Simulation summary

monoclinic ordered GaTe₀.₂₅Se₀.₇₅ [Cm] by vdW-DF-C09 (remark: doubtful: the differences between the cells may be largely numerical noise or rounding) -> effective mass of electrons 0.13 m0